First-principles data

At the r2SCAN+rVV10 level, trimethylindium adsorbed on a full inhibitor layer of (dimethylamino)trimethylsilane (bound by SiMe3(NMe2) + H* → SiC3H9* + C2H7N; 2.5 per nm²) on amorphous HfO2 with 6.7 OH per nm² (1.19 nm² cell) (remark: one patch of a glass that a learned potential made) shows a shortest adsorbate–surface In–O distance (In of the adsorbate, O of the surface) of 2.32 angstrom, an elevation of the precursor's In above the highest non-hydrogen atom of the undisturbed layer of -3.1 angstrom and a net charge of the adsorbed molecule by Bader charge analysis of -0.03 e.